First-principles data

r2SCAN+rVV10 run on tetragonal ordered ScNbSn0.75Ge0.25 (I4mm) (remark: doubtful: the cell and its end members may not have kept one structure) finished: mixing energy relative to ScNbGe and ScNbSn in the P4/nmm structure = 15.02 meV atom⁻¹